Crystal  System  Theory  Remark  Result
the aqueous cleavage of the Ta-O bond of TaO(OH)2-OTaO(OH)2 (a cluster model of Ta2O5) by HF  no further explicit waters, etchant at 1 mol/L, a path on which the metal first binds the new group  LC-ωPBE-D3(BJ)/SMD//B3LYP-D4  this method missed its lab check; the metal has fewer neighbors than in many solids, so may react far more easily than its film; the metal may hold too few waters; ωB97M-V's barriers on metals are below measured ones; forms with a further bridge, which can be much lower, were left out  largest free energy barrier at 25 °C measured from the reactants or any preceding minimum 72.2 kJ/mol; log10(k_Eyring/s⁻¹) per bond at 25 °C with 1 mol/L etchant 0.1
wet-etch scission of the Si-O linkage of the low-k or silane-monolayer model cluster Si(C(CH3)3)(OH)2-OSiH3 by HF in the presence of H3O⁺  3 further explicit waters, etchant at 1 mol/L, its parts already together, associative path  ωB97M-V/C-PCM//B3LYP-D4  this method missed its lab check  largest free energy barrier at 25 °C measured from the reactants or any preceding minimum 74.6 kJ/mol; common logarithm of the transition-state theory (TST) rate per bond per second with 1 molar pre-associated etchant at 25 °C -0.3